First-principles data

Crystal	Space group	Case	Functional	Remark	Calculated bandgap [eV]
AsBrNi2	P-6m2	at 10 GPa	r²SCAN	doubtful: it relaxed to a cell whose proportions differ from the given one's by over 8%	0.00